Computed values

AlGaZn$_{2}$Ca in I$\bar{4}$m2, (100) face, thickness t = 8.1 Å; DFT (r2SCAN); average distance from each atom to its closest neighbor 2.642 Å; film thickness measured between the outermost atomic centers 6.470 Å; minimum interatomic distance 2.434 Å
TiZr$_{4}$C$_{5}$ in C2/m, hafnium substitutional on zirconium ($\mathrm{Hf_{Zr}}$) (site 1 of 2), 1 out of 12; DFT (r2SCAN); substitution energy -0.15 eV
Mo$_{2}$Ta$_{2}$Se$_{5}$Te$_{3}$ in P3m1, bismuth substitutional on tellurium ($\mathrm{Bi_{Te}}$) (site 1 of 3), 1 out of 9; rVV10; D(E) averaged from about 0.4 eV below to about 0.4 eV above E$_{F}$ 0.460 states/eV per atom; spin polarisation of the electronic states near the Fermi level -0.31 %; total spin moment per cell 0.434 μ_B; largest local spin magnetic moment μ$_{spin}$ 0.070 μ_B
HfMnAu4 in P4/mmm; MS-B86bl; D(E) averaged from about 0.2 eV below to about 0.2 eV above E$_{F}$ 0.367 states/eV per atom; spin polarisation of the electronic states near the Fermi level 21.45 %; largest local spin magnetic moment μ$_{spin}$ 4.104 μ_B
Ga$_{2}$NbZr$_{3}$C$_{2}$ in P3m1, (11$\bar{2}$0) face, thickness t = 8.1 Å; DFT-PBEsol; D(E) averaged from about 0.2 eV below to about 0.2 eV above E$_{F}$ 0.628 states/eV per atom
AlTa$_{2}$C MAX phase, (10$\bar{1}$0) face, thickness t = 13.3 Å; HSEsol+SOC; D(E) averaged from about 0.2 eV below to about 0.2 eV above E$_{F}$ 0.320 states/eV per atom
Sc$_{6}$Y$_{2}$O in Fm$\bar{3}$m, titanium substitutional on yttrium ($\mathrm{Ti_{Y}}$), 1 out of 8; DFT (LDA); D(E) averaged from about 0.4 eV below to about 0.4 eV above E$_{F}$ 1.482 states/eV per atom
ZrAl17B36 in R-3m; DFT (r2SCAN); D(E) averaged from about 0.4 eV below to about 0.4 eV above E$_{F}$ 0.104 states/eV per atom
Zn$_{7}$Ti$_{2}$Sc$_{4}$ in R3m; PBEsol+DMFT; largest local d moment surviving at long times in the paramagnet 1.222 μ_B; instantaneous d-shell moment (maximum over sites) 2.033 μ_B
AuNiPd$_{2}$ in R$\bar{3}$m, (11$\bar{2}$0) face, thickness t = 4.1 Å; DFT (r2SCAN); magnetic moment 0.41 μB/atom
Ga$_{4}$AuPt$_{3}$Ba$_{2}$ in P$\bar{4}$m2; DFT (r2SCAN); D(E) averaged from about 0.4 eV below to about 0.4 eV above E$_{F}$ 0.513 states/eV per atom
Ga$_{2}$PAs in P2$_{1}$/m, (010) face, thickness t = 13.7 Å; DFT (r2SCAN); calculated smallest direct gap 1.042 eV; vs measured: GaP0.5As0.5 (alloy, F-43m): smallest direct gap 2.04 eV (polycrystal, 1e+17 carriers per cm³, 300 K, electroreflectance)
TaMoN in R3m, (11-20) surface, 7.4 Å film; DFT (r2SCAN); average distance from each atom to its closest neighbor 2.067 Å; film thickness measured between the outermost atomic centers 5.990 Å; minimum interatomic distance 1.967 Å
LiRbO in Pnma; hybrid DFT (HSE06); calculated largest gap near E$_{F}$ 3.805 eV; calculated E$_{gap}$ (HOMO-LUMO) 3.805 eV
Ir$_{5}$Ta$_{3}$ in Cmmm, neutral iridium monovacancy ($\mathrm{V_{Ir}}$) (site 1 of 3), simulation box of 32 atoms; DFT (LDA); D(E) averaged from about 0.4 eV below to about 0.4 eV above E$_{F}$ 0.701 states/eV per atom
Ag$_{2}$Pd$_{5}$Sc in I4/mmm, (100) face, thickness t = 6.0 Å; DFT-PBEsol; surface energy 1.69 J/m^2